Within r²SCAN+rVV10, a cubic carbon(110)/cubic cobalt triantimonide (110) junction, lattice match 2 is found to have a smallest cross-interface atomic separation of 2.05 Å.
Fm-3m Pt(111) on P21/c Ba2Bi2O5(100) was studied in r²SCAN+rVV10, where its smallest cross-interface atomic separation equals 1.98 Å and its interfacial dipole equals 1.86 eV.
Within r²SCAN+rVV10, a cubic silver(111)/tetragonal KAgO(110) junction, lattice match 2 is found to have a smallest cross-interface atomic separation of 2.69 Å and an interfacial dipole of 2.21 eV.
a tetragonal FeNi(100)/tetragonal silver indium selenide (110) junction was studied in r²SCAN+rVV10, where its smallest cross-interface atomic separation equals 2.36 Å and its interfacial dipole equals -0.260 eV.
Within r²SCAN+rVV10, P213 CoSi(111) on P63/mmc MoS2(0001) is found to have a smallest cross-interface atomic separation of 2.21 Å and an interfacial dipole of -0.131 eV.
a hexagonal zirconium(10-10)/hafnium oxide (010) (Pbca) junction, lattice match 2 was studied in r²SCAN+rVV10, where its smallest cross-interface atomic separation equals 2.19 Å and its interfacial dipole equals 0.416 eV.
a monoclinic zirconium tritelluride (001)/cubic zinc aluminate (110) junction was studied in r²SCAN+rVV10, where its smallest cross-interface atomic separation equals 3.00 Å and its interfacial dipole equals -0.711 eV.
Within r²SCAN+rVV10, a rhombohedral LaSb5O12(10-14)/cubic cuprous oxide (110) junction is found to have a smallest cross-interface atomic separation of 1.80 Å.
a tetragonal iridium oxide (100)/tetragonal barium trisulfide (100) junction, lattice match 3 was studied in r²SCAN+rVV10, where its smallest cross-interface atomic separation equals 2.23 Å and its interfacial dipole equals 1.25 eV.
a cubic sodium(110)/titanium dioxide (101) (I4_1/amd) junction was studied in r²SCAN+rVV10, where its smallest cross-interface atomic separation equals 2.22 Å and its interfacial dipole equals -2.06 eV.
a cubic ErMg(110)/monoclinic copper germanium sulfide (010) junction was studied in r²SCAN+rVV10, where its smallest cross-interface atomic separation equals 2.61 Å and its interfacial dipole equals -0.946 eV.
Within r²SCAN+rVV10, an orthorhombic nickel monoboride (010)/orthorhombic barium titanate (100) junction is found to have a smallest cross-interface atomic separation of 1.94 Å and an interfacial dipole of 0.794 eV.
a cubic aluminum(110)/monoclinic germanium disulfide (001) junction was studied in r²SCAN+rVV10, where its smallest cross-interface atomic separation equals 2.22 Å and its interfacial dipole equals -0.705 eV.
Within r²SCAN+rVV10, a cubic titanium carbide (100)/cubic beryllium carbide (111) junction is found to have a smallest cross-interface atomic separation of 1.94 Å and an interfacial dipole of 1.05 eV.
Within r²SCAN+rVV10, a tetragonal iridium oxide (101)/cubic cadmium sulfide (110) junction is found to have a smallest cross-interface atomic separation of 2.17 Å and an interfacial dipole of 0.269 eV.
Within r²SCAN+rVV10, a hexagonal Nb3Te4(11-20)/trigonal InSiTe3(0001) junction is found to have a smallest cross-interface atomic separation of 2.97 Å and an interfacial dipole of -0.116 eV.